Ti3Rh2Pd (P4/mmm) was studied in MS1 (remark: doubtful: it includes the strain energy of another functional's geometry), where its formation energy equals -0.76 eV per atom.
Within hybrid DFT (HSE06), IrRh (110) (Pmmn) (film thickness 11.0 Å) is found to have a work function of 5.33 eV.
Y₃IrNi₂Al₃ (101̄0) (P6̄2m) (film thickness 18.1 Å) was studied in hybrid DFT (HSE06) (remark: doubtful: it includes the strain energy of another functional's geometry), where its surface energy equals 1.51 J/m².
A neutral iron-on-beryllium antisite (12-fold site) in Be₁₂Fe (I4/mmm) (52-atom supercell) was studied in MGGAC, where its density of states within about 0.4 eV of the Fermi level equals 0.202 states/eV per atom, its spin polarisation near the Fermi level equals -31.12 %, its net spin moment of the cell equals 8.671 μB and its largest spin moment on one atom equals 2.545 μB.
Within hybrid DFT (HSE06), IrCoGeO₆ (P3̄1m) is found to have a calculated band gap of 0.00 eV.
Within DFT-PBEsol, a neutral boron-site vacancy (site 2 of 2) in Ca₄LuB₃O₁₀ (Cm) (36-atom supercell, elemental reference states) is found to have a formation energy of 8.78 eV.
Within r2SCAN+rVV10, Mn₄SnO₈ (C2/m) (remark: not the ground state) is found to have a calculated widest gap near the Fermi level of 0.376 eV and a calculated gap between filled and empty levels of 0.376 eV.
Sr₂In₂Al (100) (C2/m) (film thickness 10.4 Å) was studied in DFT-PBEsol, where its work function equals 3.14 eV.
Within HISS, the (010) surface of Pb4SnSe2Te3 (C2/m) (8.9 Å film) (remark: doubtful: it includes the strain energy of another functional's geometry) is found to have a surface energy of 0.21 J/m².
Within GAM, a substitutional bismuth impurity at the copper site in Na₃Cu₂SbO₆ (C2/m) (substituted fraction x = 1/6) (remark: not the ground state) is found to have a net spin moment of the cell of 4 μB and a largest spin moment on one atom of 0.502 μB.
scheelite SrWO₄ (101) (film thickness 14.8 Å) was studied in HISS, where its calculated smallest direct gap equals 6.866 eV.
Within MACE-MPA-0+D3(BJ) (machine-learned potential), a neutral indium-on-aluminum antisite (site 2 of 4) in InAl₃P₄ (P4̄m2) (32-atom supercell, elemental reference states) is found to have a formation energy of 0.94 eV.